DFT results

When one HF molecule in SiO2 glass (passing through a ring of 8 Si and 8 O at one periodic cell's bottleneck, centred 2.17 Å from the nearest atom of the undisturbed structure, closest contact 1.58 Å between H of the gas and O of the glass) is calculated with r²SCAN+rVV10 (remark: a learned potential made the glass), the length of the hop over the barrier is 3.6 Å, the largest net move of an atom of the glass in the hop over the barrier is 0.1 Å, the barrier of that single hop from its shallower side (at coarser settings) is 0.25 eV and the barrier of that single hop from its deeper side (at coarser settings) is 0.33 eV.